We ran ωB97X-D3(BJ) on gaseous RhH(OAc)2⁺ (doublet, cation of: bis(acetato)hydridorhodium) and found that its widest O–Rh–O angle is 177 °.
When gaseous Rh(NH2)(OAc)2⁺ (doublet, cation of: bis(acetato)(amido)rhodium) is calculated with ωB97X-D3(BJ), the widest O–Rh–O angle is 178 °.